DFT results

AlInP$_2$ (P$\bar{4}$m2), Ir at the Al position (IrAl); HSE06 hybrid DFT; nearest-neighbour Ir–P distance, charge state -1 2.31 angstrom; off-center distance of the Ir dopant, charge state -1 0.20 angstrom; nearest-neighbour Ir–P distance, charge state -2 2.31 angstrom; off-center distance of the Ir dopant, charge state -2 0.22 angstrom
InAs(110) surface without adsorbates, reaction H2O(g) → OH* + H* (dissociative adsorption; OH goes to the In atom and H to the As atom) at two bonded surface atoms (bare In and bare As), 1.57 nm² supercell; r2SCAN+rVV10; ZPE contribution to the surface reaction barrier E$_a$, referenced to the adsorbed reactant -0.18 eV; ΔZPE of the transition state relative to the separated reactants -0.09 eV; ZPE contribution to the adsorption energy of the precursor state before reaction 0.09 eV; change in zero-point energy from the separated reactants to the product -0.04 eV
rutile TiO2 (P42/mnm), Sc on Ti's site; HSE06 hybrid DFT (remark: less sure for a partly filled d or f shell; the host's gap is unsure; set by a bond between the host's own atoms, which hardly bind the guest; not checked against measurements); (+/-) transition level above the valence band 0.45 eV
amorphous 1:4:1 indium-gallium-zinc oxide, Zn atom (bonded to 4 O; 3.13 Å from the defect) at an O vacancy holding one H (charge +1; as H on metal; the missing O was bonded to 1 In, 1 Ga and 1 Zn; nearest metals Ga at 2.1 Å, Zn at 2.1 Å, In at 2.7 Å, Ga at 2.7 Å and Zn at 3.1 Å); r2SCAN meta-GGA (remark: not checked against measurements; a learned potential made the glass; without the cell's charged background, about 0.2 eV higher per unit of positive charge; with the core hole its sign may differ); Zn 1s BE shift (initial state only) vs. mean Zn BE of the defect-free film -0.34 eV; defect-induced initial-state shift in the Zn 1s binding energy of the same atom -0.39 eV
ruthenium metal (Ru) (P6$_3$/mmc), suspended (11$\bar{2}$0)-oriented film, 0.68 nm in thickness,, 5 atomic layers thick, top surface covered by an ordered oxygen overlayer at 5 atoms nm⁻²; RPBE on rescaled r2SCAN geometries (remark: not checked against measurements); E$_{ads}$ per O atom (vs. ½ O$_2$, negative = exothermic, ZPE excluded) -2.20 eV
monoclinic hafnia, Re at the Hf position (ReHf); r2SCAN meta-GGA; Bader charge of the Re atom in charge state -4 0.66 e
C-type dysprosia, Ru interstitial defect (Ru$_{\mathrm{i}}$); HSE06 hybrid DFT (remark: a lower state may be missing; less sure for a partly filled d or f shell; the host's gap may be too narrow; this method missed its lab check); (+/0) donor level above the valence band 4.15 eV; (+/0) donor level below the conduction band 1.31 eV; (0/2-) transition level above the valence band 4.89 eV; (0/2-) transition level below the conduction band 0.57 eV
hexagonal La2O3 (P-3m1), Hf on La's site next to a vacancy of La, charge -1, spin 1/2, about C1 symmetry, nucleus: La with 7 O at 2.32 to 2.89 Å, 2.65 Å from the atom with the most spin; r2SCAN on HSE06 geometries (remark: this charge is never the stable one; not fully relaxed; the isotropic part lacks core polarization); isotropic hyperfine constant a$_{iso}$ of ¹³⁹La -10.9 MHz; lanthanum-139 axial hyperfine parameter b (with A∥ = a + 2b) 1.30 MHz
amorphous Ta3N5, reaction Ta-N + HCl → Ta-Cl + H-N of one molecule with one Ta-N bond, at one 1.92 Å bond picked for a low transition state, with the attacked Ta bonded to 5 N, and the leaving N to 3 Ta at angles of 104° and 141° to the bond; r2SCAN+rVV10 (remark: this method missed its lab check on reaction energies; a learned potential made the glass; other bonds change too; the search is unsure in glasses with a metal; the molecule falls apart with no barrier; the attacked bond doesn't fully break); ΔG$_{rxn}$ (25 °C, each gas at 1 bar) 0.70 eV; ΔG$_{rxn}$ (400 °C, each gas at 1 bar) 1.31 eV; ΔG$_{rxn}$ (900 °C, each gas at 1 bar) 2.10 eV
amorphous SiO$_2$ with 4.1 OH groups/nm², C atom (bonded to 3 H and C; one of 8 alike) of intact adsorbed Hf(OiPr)4, coverage 0.34 × 10¹⁴ cm⁻²; PBEsol ΔSCF on r2SCAN+rVV10 geometries (remark: not checked against measurements; one small patch, and a learned potential made the glass; the surface is metastable, as it has a lower form; at best metastable, as a reacted form is lower); core-level C 1s binding-energy shift (relative to C bonded to 3 H and C in gaseous Hf(OiPr)4) -0.23 eV
hydrogen-terminated germanium (111) with one Ge-H bond per top-layer atom, etch step (*Ge)GeH2Cl + HF(g) → *GeH + GeH2ClF(g) (HF breaking the last Ge-Ge back bond), cell area 1.25 nm²; RPBE//r2SCAN+rVV10 (remark: r2SCAN+rVV10 missed its lab check on barriers); E$_a$ (from the adsorbed state) 1.81 eV; TS energy relative to isolated reactants 1.71 eV; reverse barrier height measured from the adsorbed product state 1.79 eV
bare (100)-oriented TiN surface, ordered monolayer of the alkyne C8H6 (R-C≡CH → RCC* + ½ H2, R = phenyl), coverage 4.48 molecules nm⁻², 2 per surface cell; rev-vdW-DF2; average number of bonds formed with the substrate 1 per molecule; bond length ⟨r(C_mol–Ti_surf)⟩ 2.07 angstrom
Al3Sc (Pm-3m), free-standing 1.3 nm thick (110) film, 9 atomic layers, both faces Al-terminated, with 4.2 N atoms/nm² adsorbed in an ordered layer on the top face; r2SCAN meta-GGA; vertical distance of nitrogen above the slab's uppermost atom 0.26 angstrom; d$_{min}$(N_ads–Al) 1.76 angstrom; d$_{min}$(N_ads–Sc) 2.19 angstrom
clean C54-TiSi$_2$(001), Hf atom (in C6H18HfN3; bonded to 3 N, and to 2 Si of the surface) of reacted HfCp(NMe2)3 (split into C6H18HfN3 (on Si and Ti) and C5H5 (on Ti)), coverage 0.64 × 10¹⁴ cm⁻²; r2SCAN ΔSCF on r2SCAN+rVV10 geometries (remark: not checked against measurements; the thin slab distorts; the surface is metastable, as it has a lower form; other products may be lower; less sure for a transition metal in a compound); core-level Hf 4f7/2 binding-energy shift (relative to Hf bonded to 3 N and 5 C in gaseous HfCp(NMe2)3, after adding the adsorbate-free surface's work function) -1.83 eV; initial-state part of the Hf 4f7/2 shift (relative to Hf bonded to 3 N and 5 C in gaseous HfCp(NMe2)3, after adding the adsorbate-free surface's work function) 0.99 eV; final-state (screening) part of the Hf 4f7/2 shift (relative to Hf bonded to 3 N and 5 C in gaseous HfCp(NMe2)3, after adding the adsorbate-free surface's work function) -2.82 eV
P6_3mc ZnO with a substitutional As_Zn concentration of 5.9×10²⁰ cm⁻³ (1.39% of Zn sites), neutral dopants repeated periodically, r2SCAN lattice constants of the undoped host, site symmetry m (C$_s$), SOC neglected; LAK on r2SCAN geometries (remark: the same calculation in HSE06 missed its lab check; another form is close in energy, and other methods may prefer it); E$_F$ − E$_V$ 2.333 eV; upward shift of the absorption onset energy 0.959 eV; m*$_e$,opt 0.423 m_e; unscreened plasma energy ħω_p 1.39 eV
amorphous In-Ga-Zn oxide (In:Ga:Zn = 1:1:2), O atom (bonded to 1 In, 1 Ga and 1 Zn; 3.65 Å from the defect) at an O vacancy with one H 3.4 Å away (charge -1; as H on metal; the missing O was bonded to 1 Ga and 3 Zn; the metals nearest to the vacant site are Zn at 1.5 Å, Ga at 1.6 Å, Zn at 2.8 Å, Zn at 3.3 Å and Zn at 3.4 Å); r2SCAN meta-GGA (remark: not checked against measurements; a learned potential made the glass; metals trap two of the electrons, and in HSE06 such forms are almost never as stable as charge +1; without the cell's charged background, about 0.2 eV higher per unit of positive charge; with the core hole its sign may differ); O 1s BE shift (initial state only) vs. mean O BE of the defect-free film 0.19 eV; defect-induced initial-state shift in the O 1s binding energy of the same atom 0.07 eV
cubic yttria (Ia$\bar{3}$), N–H complex (N$_{\mathrm{O}}$–H$_{\mathrm{i}}$), charge +1, spin 1/2, about C1 symmetry, nucleus: O with 4 Y at 2.25 to 2.34 Å, 3.02 Å from the atom with the most spin; r2SCAN on HSE06 geometries (remark: this charge is never the stable one; in a test radical the isotropic part was over 25% off the all-electron value); ¹⁷O Fermi contact term -3.08 MHz; anisotropic ¹⁷O hyperfine coupling constant b (A∥ = a + 2b) -3.23 MHz
amorphous oxide of In and Ga in the atomic ratio 1:2, O atom (bonded to 1 In and 2 Ga; 3.37 Å from the defect) at an O vacancy holding one H (charge +1; as H on metal; the missing O was bonded to 1 In and 2 Ga; nearest metals Ga at 1.9 Å, In at 2.2 Å, Ga at 2.3 Å, Ga at 3.1 Å and Ga at 3.7 Å); HSE06 on r2SCAN geometries (remark: such values missed their lab check; a learned potential made the glass); nuclear quadrupole coupling constant C_Q of ¹⁷O 5.75 MHz
amorphous oxide of In and Zn in the atomic ratio 2:1, Zn atom (bonded to 4 O; 2.98 Å from the defect) at interstitial H (charge +1; as a hydroxyl; nearest metals Zn at 2.4 Å, Zn at 2.5 Å, In at 2.6 Å, Zn at 2.6 Å and Zn at 3.0 Å); r2SCAN meta-GGA (remark: such values missed their lab check; a learned potential made the glass; the sign means little, as η is near 1); ⁶⁷Zn C_Q 18.0 MHz; η (EFG) 1
hydrolytic cleavage of the silicon–nitrogen bond of the SiCN model compound Si(CH$_3$)(OH)$_2$-NHSiH$_3$ facilitated by aqueous NH$_3$, 3 additional explicit H₂O, etchant at 1 mol L⁻¹, associative reaction path; LC-ωPBE-D3(BJ)/SMD//B3LYP-D4 (remark: this method missed its lab check; the change with temperature is unreliable; ωB97M-V's Si-N barriers are far below those from measured etch rates); log10 k (Eyring, per bond, k in s⁻¹, 80 °C, 1 M etchant) -0.5
bcc W Σ5 (210)[001] symmetrical tilt grain boundary containing Cl, solute concentration per unit boundary area: 1.11 nm⁻²; RPBE (remark: the same calculation in r2SCAN missed its lab check); E$_{seg}$ at the most stable site (reference: most stable site in bulk W, negative = bound) -2.92 eV
SiH$_2$I$_2$* → SiH$_2$I* + I* on Si-terminated tetragonal WSi$_2$(112) with 14.5 preadsorbed Si atoms/nm², supercell area of 1.24 nm²; harmonic transition-state theory on rev-vdW-DF2 (remark: this method missed its lab check on clean surfaces' barriers; the barrier may be far too high, as the path may not begin at the reactant's lowest pose; the search may have missed a lower arrangement of the layer); log10 of the fraction of gas-phase collisions with the surface that lead to reaction at 300 °C -0.7
GaAlAs$_2$ (P-4m2) containing 1.4×10²¹ Be atoms/cm³ in place of 12.5% of the Al atoms, ordered alloy, neutral dopants in a periodic supercell, undoped r2SCAN lattice parameters, without SOC; r2SCAN meta-GGA (remark: the same calculation in HSE06 missed its lab check); upward shift of the absorption onset energy 0.347 eV; hole effective mass from the plasma frequency 0.506 m_e; unscreened plasma energy ħω_p 1.93 eV
amorphous oxide of Ga and Zn in the atomic ratio 5:1, O atom (bonded to 2 Ga and 1 Zn; 2.35 Å from the defect) at interstitial H (charge -1; as H on metal; nearest metals Ga at 1.6 Å, Ga at 2.6 Å, Ga at 2.7 Å, Ga at 2.8 Å and Zn at 2.9 Å); HSE06 on r2SCAN geometries (remark: such values missed their lab check; a learned potential made the glass; usually not the lowest form at this charge); nuclear quadrupole coupling constant C_Q of ¹⁷O 5.22 MHz
In vacancy near the interface of Al$_2$O$_3$ on In-terminated InP(001), 0.2 Å from interface 1 toward the InP bulk, top cation-terminated (001) InP/Al$_2$O$_3$ boundary, bonds to 3 O + 2 P; HSE06 hybrid DFT (remark: one site in one model; a charge may be bound only by the small cell; this method missed its lab check); isotropic P$\bar{3}$1 hyperfine coupling of the atom with the most spin at charge state -2 700.2 MHz
single Ar atom inserted into amorphous TiSi, without zero-point correction, top of the lowest-barrier long-range migration path in one cell, titanium neighbors at 2.28, 2.30 and 2.79 Å; RPBE on rescaled r2SCAN geometries (remark: not checked against measurements; a site's energy may be too low, if the glass itself settled; a most stable site has a host atom moved to another place, and a lower one may have been missed; for H in metallic glasses such barriers are mostly above the measured ones; a learned potential made the glass); diffusion activation energy E$_D$ 2.93 eV
a Ge dangling bond (backed by two O and one Ge) with P in place of the Ge near the interface of GeO2 on Ge(001) (model 2), 1.2 Å into the amorphous GeO2 from interface 1; HSE06 hybrid DFT (remark: one site in one model; not checked against measurements); passivation reaction energy (negative if exothermic) exchanging atoms with black P and Ge (Fermi level at mid-gap of Ge) -0.92 eV
aqueous [Hg(C$_3$H$_2$O$_4$)(OH)(H$_2$O)]⁻ ion, T-shaped, singlet, ligand bound by 1 carboxyl O; ligand, in any protonation state: malonate; B3LYP-D4/C-PCM with no outer waters; r(O–H) for the most positive H 0.969 angstrom; ZPE 236.4 kJ/mol; coordination number of Hg 3
amorphous InGaZnO4 (cooled at 3 K/ps), O atom (neighbours Ga at 1.87 Å (which has 4 O), Zn at 1.99 Å (5 O), In at 2.22 Å (6 O), In at 2.29 Å (6 O)), defect-free, quenched sample 8, 1 eV broadening, energy scale calibrated to ZnO's measured peak; r2SCAN with a full core hole (remark: such values missed their lab check; a learned potential made the glass); O K-edge XANES onset energy at σ = 0.25 Mb 532.57 eV; center of gravity of the O K-edge absorption from 528 to 548 eV 538.65 eV; 1st peak energy in O K-XANES (of 4 peaks) 534.5 eV; photon energy of O K-edge absorption peak 2 of 4 537.2 eV; O K-edge absorption peak energy (3rd of 4 peaks) 540.4 eV; O K-edge XAS peak position (4th of 4 peaks) 547.0 eV
hydrogenated amorphous silicon carbonitride (SiCN:H) with 21% H (modelled as Si46N32C26H28), reaction Si-H + HCl → Si-Cl + H2 of one molecule with one Si-H bond, at one 1.5 Å bond picked as typical, with the attacked Si bonded to H at 1.50, C at 1.78, C at 1.82 and C at 1.97 Å, and the leaving H to 1 Si; PBE0-D3(BJ) on r2SCAN+rVV10 geometries (remark: the glass is a bond-switching model; this glass's gap and easiest reactions may be those of defects); calculated HOMO–LUMO gap at Γ of the initial molecule-free cell 3.17 eV; calculated HOMO–LUMO gap of the reactant-complex cell at Γ 3.19 eV; calculated electronic gap of the cell at k = 0 in the transition state (TS) 2.71 eV; calculated band gap E$_g$ of the simulation cell (Γ point, product) 3.21 eV
otherwise H-covered Ge(001) with a (2×1) reconstruction, reaction GeCl4(g) → GeCl3* + Cl* (dissociative adsorption; GeCl3 goes to the Sn atom and Cl to the Ge atom) at neighbouring atoms of two dimers in one row (bare Ge and bare Sn), 2.56 nm² supercell; transition-state theory on rev-vdW-DF2//r2SCAN+rVV10 (remark: r2SCAN+rVV10 missed its lab check on barriers; a lower path may exist); lg(r/s⁻¹) per free surface site, gas → TS, 1 Torr, 300 °C 2.1; lg(r/s⁻¹) per free surface site, gas → TS, 1 Torr, 400 °C 2.1; lg(r/s⁻¹) per free surface site, gas → TS, 1 Torr, 500 °C 2.0; log10[k(300 °C)/s⁻¹], starting from the adsorbed state 10.0; log10[k(400 °C)/s⁻¹], starting from the adsorbed state 10.3; log10[k(500 °C)/s⁻¹], starting from the adsorbed state 10.6
tetragonal (P42/nmc) ZrO2 with Al on 6.25% of the cation sites and H on 3.12% of the anion sites, stress-free, one quasi-random Zr30Al2O62H2 cell; GGA-PBEsol (remark: not checked against measurements); shortest edge length of the pseudo-cubic unit cell 5.049 angstrom; length of the middle pseudocubic axis 5.050 angstrom; largest pseudocubic lattice parameter 5.179 angstrom